{"formula": "InBa₂TeSe₅", "sg": "Cmc2₁", "xc": "HSE", "calculated Eg^SOC [eV]": 0.00}